First-principles data

compound & space group & case & method & result \\
\hline
trigonal Nb₃WCr₈ & P3m1, trigonal & zirconium-for-niobium substitution (Zr_Nb) (next to 12 Cr, 3 Nb and 1 W), on 1 of 9 sublattice sites & r2SCAN+rVV10 & density of states within about 0.4 eV of the Fermi level 1.068 states/eV per atom \\
Ge9Si5 & Imm2 & Al substituting for Ge (site 1 of 9), 1 in 18 & HSE06 hybrid DFT & computed widest gap near the Fermi level 0.578 eV; computed gap between filled and empty levels 0.000 eV \\